Within HSE06+rVV10 on r²SCAN+rVV10 geometries, single Re atom on freestanding 1T-TiS2 monolayer with one S vacancy in the top S layer (remark: not checked against measurements; a trap on the path costs more to leave) is found to have a permeation barrier through the sheet from the upper side, relative to the adsorption site where the atom lands of 0.30 eV and a penetration barrier from below, relative to the landing site of 0.62 eV.
Within RPBE on r²SCAN+rVV10 geometries, 1T-HfSe2 monolayer, free-standing, with adjacent upper-face and lower-face Se vacancies at minimum separation and one Pb atom (remark: not checked against measurements; may not be converged; the empty opening is metastable; leaving the opening costs more) is found to have a cross-layer diffusion barrier starting at the landing site of 0.92 eV.
Ga adatom on a free-standing 1H-WSe2 monolayer with two neighbouring V_Se2 column vacancies, top and bottom Se missing in each was studied in r²SCAN+rVV10 (remark: not checked against measurements; leaving the opening costs more), where its cross-layer diffusion barrier starting at the landing site equals 0.55 eV and its through-sheet diffusion barrier from the deepest site equals 0.69 eV.
Within RPBE on r²SCAN+rVV10 geometries, single Ga atom on free-standing ML 1H-WS2 with an in-plane S divacancy, both vacancies in the top face at adjacent sites (remark: not checked against measurements) is found to have a permeation barrier through the sheet from the upper side, relative to the adsorption site where the atom lands of 4.39 eV and a penetration barrier from below, relative to the landing site of 4.11 eV.
Within rev-vdW-DF2 on r²SCAN+rVV10 geometries, one Cd atom on free-standing monolayer h-BN with a 21.8° tilt boundary of pentagons and heptagons, with N-N bonds (remark: not checked against measurements) is found to have a permeation barrier through the sheet from the upper side, relative to the adsorption site where the atom lands of 5.40 eV and a penetration barrier from below, relative to the landing site of 5.35 eV.
Within RPBE-D3(0) on r²SCAN+rVV10 geometries, one B atom on free-standing monolayer h-BN with a four-atom hole (one B and its three neighbours) (remark: r2SCAN+rVV10 missed the one such barrier measured; bonds of the sheet break open; only between two bound sites, not for getting free; leaving the opening costs more; changing places with one of the sheet's atoms may be far easier; partly strain, at r2SCAN+rVV10's lattice constant) is found to have a barrier height for translocation through the sheet starting from where it lands of 0.54 eV.
Within rev-vdW-DF2 on r²SCAN+rVV10 geometries, free-standing defect-free H-phase WSe2 monolayer with one Mn adatom, at 6% biaxial tensile strain (remark: not checked against measurements; a trap on the path costs more to leave; assumes that the spin changes freely) is found to have a cross-layer diffusion barrier starting at the landing site of 0.14 eV.
Within RPBE-D3(0) on r²SCAN+rVV10 geometries, a single Br atom on free-standing single-layer 1H-MoS2 with a monovacancy in the upper S plane (remark: r2SCAN+rVV10 missed the one such barrier measured; bonds of the sheet break open; the atom probably desorbs more easily than it passes; partly strain, at r2SCAN+rVV10's lattice constant) is found to have an Eb (from above, from the landing site) of 7.94 eV and a barrier to pass through the sheet from where it lands, from below of 6.42 eV.
1T-HfSe2 monolayer, free-standing, with adjacent upper-face and lower-face Se vacancies at minimum separation and one Mg atom was studied in r²SCAN+rVV10 (remark: not checked against measurements; the empty opening is metastable), where its cross-layer diffusion barrier starting at the landing site equals 1.22 eV.
one Y atom on free-standing monolayer 1H-MoTe2 with one Mo vacancy was studied in RPBE on r²SCAN+rVV10 geometries (remark: not checked against measurements; a trap on the path costs more to leave; leaving the opening costs more), where its cross-layer diffusion barrier starting at the landing site equals 0.55 eV.
a lone calcium (Ca) atom on free-standing monolayer h-BN with a six-atom vacancy cluster forming one ring was studied in r²SCAN+rVV10 (remark: not checked against measurements; the atom falls into the opening, which then holds it; leaving the opening costs more), where its cross-layer diffusion barrier starting at the landing site equals 0.00 eV.